Within rev-vdW-DF2//r2SCAN+rVV10, bis(ethylbenzene)molybdenum adsorbed on a full inhibitor layer of butanethiol (bound by BuSH → C4H9* + S* + ½ H2; 2.7 per nm²), less one molecule per cell, on bare W(110) (1.48 nm² cell) (remark: not checked against measurements; a structure isn't fully relaxed) is found to have a molecular adsorption energy, E(surface + molecule) − E(surface) − E(molecule) of -1.07 eV. the reactant complex of the gas-phase ligand exchange Si(CH3)3(N(CH3)2) + Zn(C2H5)2 → Si(CH2CH3)(CH3)3 + Zn(N(CH3)2)(C2H5) (singlet) was studied in ωB97X-D3(BJ), where its Zn–N separation for the bond created by the reaction equals 2.29 Å and its Mayer bond index of the Zn-N bond that the reaction creates equals 0.19. Within DFT (PBEsol), diffusion of the W self-interstitial along the coincidence interface of tetragonal WSi2(110) with N-terminated TiN(111) (4:9 coincidence cell, rotation angle 0.2°, TiN strained by 1.2% and 0.4%) (remark: the same calculation in r2SCAN missed its lab check; an idealized interface) is found to have a segregation energy referenced to the identical defect in bulk WSi2 (negative values favor segregation) of -9.09 eV. Within transition-state theory on r2SCAN+rVV10, WF6 adsorbed on Cu2O(100) with 5.6 bridging OH/nm² (model of native copper oxide) (1.43 nm² periodic slab model) (remark: not checked against measurements) is found to have an activation energy for molecular desorption from the Arrhenius equation at 250 °C of 0.72 eV, a log10(ν_des / s⁻¹) for desorption of the intact molecule at 250 °C of 17.0, a base-10 logarithm of the rate constant for desorption of the intact molecule in s⁻¹ at 150 °C of 8.3, a base-10 logarithm of the rate constant for desorption of the intact molecule in s⁻¹ at 250 °C of 10.0, a base-10 logarithm of the rate constant for desorption of the intact molecule in s⁻¹ at 350 °C of 11.1 and a base-10 logarithm of the rate constant for desorption of the intact molecule in s⁻¹ at 450 °C of 11.9.